* antipolar orthorhombic (Pbca) Hf0.5Zr0.5O2 with Al on 3.12% of the cation sites, Y on 3.12% of the cation sites and compensating vacancies on 1.56% of the O sites, stress-free, one quasi-random Hf15Zr15AlYO63 cell: HSE06 on r²SCAN+rVV10 geometries (remark: not checked against measurements) energy relative to the polar Pca21 phase -6.8 meV per formula unit